Calculated properties

r2SCAN gives CaRh2In [P4/mmm] an interband ε2 at 0.5 eV of 28, an interband ε2 at 0.75 eV of 25, an interband ε2 at 1 eV of 20, an interband ε2 at 1.25 eV of 24, an interband ε2 at 1.5 eV of 23 and an interband ε2 at 2 eV of 15.

r2SCAN predicts that RuPtP [Pnma] has a calculated VBM–CBM gap of 0.00 eV.